formula & symmetry & theory & mixing enthalpy with respect to C2/m MgBiS$_2$Br and C2/m MgBiS$_2$I [meV per atom] \\
\hline
Mg2Bi2S4IBr & Cm & r2SCANh & -2.498 \\